At the transition-state theory on ωB97M-V//r2SCAN+rVV10 level, the reaction AlMe3 → AlC2H6* + CH3* (AlMe3 = trimethylaluminium) on a-SiO2 with an OH site density of 4.1 sites/nm² (cell footprint 1.45 nm², gas pressure set to 10 Pa) (remark: r2SCAN+rVV10 missed its lab check on sticking probabilities; one patch of a glass that a learned potential made; the slab has a lower form; with estimated vibrations) shows a log10 of the net rate per site in s⁻¹, ignoring competing reactions (150 °C) of -19.9, a log10 of the net rate per site in s⁻¹, ignoring competing reactions (250 °C) of -16.3, a log10 of the net rate per site in s⁻¹, ignoring competing reactions (350 °C) of -13.9 and a log10 of the net rate per site in s⁻¹, ignoring competing reactions (450 °C) of -12.1.